crystal, space group, case, functional, remark, surface energy [J/m²], experimental value
tetragonal Ti5Si2Sb (001) surface, "I4/mcm, #140", -, r²SCAN, -, 1.6, -
monoclinic AgAuS2 (100) surface, "C2/m, #12", -, r2SCAN+rVV10, -, 0.3, -
orthorhombic Cu2CdGeTe2Se2 (011) surface, "Fmm2, #42", -, r2SCAN+rVV10, -, 0.5, -
orthorhombic HfPdSi (001) surface, "Pnma, #62", -, r²SCAN, -, 2.2, -
tetragonal BeCdSi2As4 (102) surface, "I-4, #82", -, r²SCAN, -, 0.8, -
trigonal Sc2Ti4O9 (0001) surface, "P-3c1, #165", -, r²SCAN, -, 1.3, -
orthorhombic Ca3Au3In (041) surface, "Cmcm, #63", -, r²SCAN, -, 0.8, -
rhombohedral ScSbO3 (11-20) surface, "R3m, #160", -, r2SCAN+rVV10, -, 1.3, -
tetragonal CaIrSi3 (100) surface, "I4mm, #107", -, r²SCAN, -, 1.1, -
orthorhombic MnIrSi (101) surface, "Pnma, #62", -, r²SCAN, -, 1.9, -
orthorhombic TiCoB3 (101) surface, "Cmcm, #63", no spin, r²SCAN, -, 3.0, -
cubic In32P31O (110) surface, "P-43m, #215", -, r2SCAN+rVV10, -, 0.8, -
NiAs-type TiAs, P63/mmc, (10-10) surface, r²SCAN, -, 1.3, -
Ti3B2, P4/mbm, (221) surface, PBEsol, -, 2.9, -
monoclinic RhSn7W8O32 (11-1) surface, "C2, #5", -, r²SCAN, -, 0.4, -
Zn2Sn2AsP3, C2, (201) surface, r²SCAN, -, 0.8, -
Mn3Co4Ge6, Cmm2, (010) surface, r²SCAN, -, 1.4, -
A15 Nb3Au (111) surface, -, -, r2SCAN+rVV10, -, 2.6, -
hexagonal BiPO4 (21-30) surface, "P3_121, #152", -, r2SCAN+rVV10, -, 0.8, -
monoclinic BiV47N24 (11-1) surface, "Cm, #8", -, r²SCAN, -, 2.2, -
tetragonal Dy2MgSi2 (301) surface, "P4/mbm, #127", -, r²SCAN, -, 1.4, -
tetragonal HfBe8Sn7As16 (101) surface, "I-4, #82", -, r²SCAN, may be polar, 0.9, -
monoclinic Sb3TeSe6 (102) surface, "P2_1/m, #11", -, r2SCAN+rVV10, perhaps lowered by a distortion, 0.3, -
hexagonal Zr5SiSb3 (11-20) surface, "P6_3/mcm, #193", -, r²SCAN, -, 1.4, -
tetragonal Ag2MgGeTe4 (116) surface, "I-42m, #121", -, r²SCAN, perhaps lowered by a distortion, 0.3, -
tetragonal Ni2B (312) surface, "I4/mcm, #140", no spin, PBEsol, -, 2.7, -
orthorhombic Ba2Si (001) surface, "Pnma, #62", -, r2SCAN+rVV10, -, 0.6, -
aluminate sodalite Sr4Al6O12Se (321) surface, -, -, r²SCAN, may be polar, 1.3, -
orthorhombic CsLuZnSe3 (010) surface, "Cmcm, #63", -, r2SCAN+rVV10, -, 0.3, -
monoclinic Ca3MgSn2O8 (001) surface, "C2/c, #15", -, r²SCAN, -, 1.1, -
Tb3ThC2, R-3m, (0001) surface, vdW-DF3-opt2, -, 0.8, -
hexagonal diamond Si, P63/mmc, (10-10) surface, r²SCAN, -, 1.4, Si (Fd-3m): surface energy 1.24 J/m²